First-principles data

When Ni5Mg4Sb4 [R3m] is calculated with r2SCAN, the D(E_F) is 0.45 per eV per atom.

When Ba5Se4Br [Immm] is calculated with r²SCAN+rVV10, the ε′(633 nm) is 3.1 and the ε″(633 nm) is 0.12.